Y2SnC [P63/mmc], (11-20) slab, 5.4 Å film by DFT-LDA (remark: doubtful: it includes the strain energy of another functional's geometry) → surface energy σ 1.39 J/m²